Calculated properties

tetragonal Ge3Si3VW2(110) slab [I4mm], 6.8 Å thick film; GAM (remark: doubtful: it includes the strain energy of another functional's geometry); E_surf 2.6 J/m²
monoclinic Al5As2Sb3(010) slab [Cm], 4.2 Å thick film; HSE06 hybrid DFT; E_surf 0.5 J/m²
Sc5Bi [Cmmm], (100) surface, 8.9 Å film; GAM (remark: doubtful: it includes the strain energy of another functional's geometry); E_surf 1.2 J/m²
Sr3In2P4 [Pnnm], (001) surface, 4.3 Å film; r2SCAN meta-GGA; E_surf 0.8 J/m²